{"formula": "InGa2As2Bi", "sg": "P3m1", "xc": "PET-OMAD-S (machine-learned potential)", "V/N [Å³ per atom]": 27.4}
{"formula": "TaRuO4", "sg": "P2_1/c", "case": "+3.6% uniaxial strain along [001]", "xc": "DFT (LDA)", "net magnetization [μB/atom]": 0.00}
{"formula": "WVSi4", "sg": "I4_1/amd", "xc": "MACE-MPA-0 (machine-learned potential)", "remark": "without LO-TO splitting", "highest-frequency Γ mode without LO–TO splitting [cm⁻¹]": 385}
{"formula": "MgFeO2", "sg": "R-3m", "xc": "PET-OMat-S (machine-learned potential)", "remark": "without LO-TO splitting", "highest-frequency Γ mode without LO–TO splitting [cm⁻¹]": 511}
{"formula": "4H-SiC", "xc": "DFT (LDA)", "hole effective mass (harmonic mean over directions) [m_0]": 0.660, "observed": "hole mass = 1 m_e (4H, density-of-states)"}
{"formula": "As2SeTe2", "sg": "C2/m", "case": "on the lattice of Sb2SeTe2", "xc": "PBE+D3(BJ)", "remark": "doubtful", "D(E) averaged from about 0.2 eV below to about 0.2 eV above EF [states/eV per atom]": 0.133}
{"formula": "YSc2InN4", "sg": "R3m", "case": "-3.6% biaxial strain in the (0001) plane", "xc": "MACE-MPA-0+D3(BJ) (machine-learned potential)", "strain energy [meV per atom]": 45.76, "mean in-plane stress σ∥ (positive = tensile) [GPa]": -17.46}
{"formula": "PbH4", "sg": "Cmcm", "xc": "DFT (PBE)", "remark": "doubtful: it includes the strain energy of another functional's geometry", "formation energy per atom [eV/atom]": 0.17}
{"formula": "InBSb2", "sg": "P-4m2", "case": "-2% biaxial strain in the (001) plane", "xc": "PET-OMAD-S (machine-learned potential)", "strain energy [meV per atom]": 4.640, "mean in-plane stress σ∥ (positive = tensile) [GPa]": -1.538}
{"formula": "As2Se3", "case": "two-dimensional (2D) nanosheet, +2.4% uniaxial strain along a shortest lattice vector", "xc": "DFT (PBEsol)", "computed Eg (direct) [eV]": 0.743}
{"formula": "CrPI", "sg": "P-6m2", "xc": "rev-vdW-DF2", "D(E) averaged from about 0.2 eV below to about 0.2 eV above EF [states/eV per atom]": 0.625, "spin polarisation in the vicinity of the Fermi level [%]": 58.29, "largest single-site spin moment (m_max) [μB]": 3.573}
{"formula": "Cd2GeSiO6", "sg": "R3", "xc": "DFT (r2SCAN)", "calculated density [g cm⁻³]": 6.465, "avg. NN distance rNN [Å]": 1.891, "lattice parameter a [Å]": 5.000, "c-axis lattice parameter [Å]": 15.01, "average of the 3 shortest interatomic distances from the Cd site [Å]": 2.185}
{"formula": "C3Si5", "sg": "P3m1", "xc": "PET-MAD-S 1.6 (machine-learned potential)", "formation energy per atom [eV/atom]": 0.59}
{"formula": "Si3CGe2", "sg": "P3m1", "case": "-4.5% biaxial strain in the (0001) plane, other dimensions held", "xc": "DFT (PBEsol)", "computed bandgap [eV]": 0.00}
{"formula": "cubic PbTiO3", "xc": "hybrid DFT (HSE06)", "computed Eg (direct) [eV]": 2.712}
{"formula": "Y2Ag2MgSn", "sg": "P3m1", "xc": "DFT (r2SCAN)", "D(E) averaged from about 0.2 eV below to about 0.2 eV above EF [states/eV per atom]": 0.806}